DFT results

optB88-vdW//r2SCAN+rVV10 gives Co(CO)3(NO) adsorbed on bare Ru(0001) surface (supercell area of 1.01 nm²) (remark: not checked against measurements) a molecular adsorption energy (negative if bound) of -3.35 eV.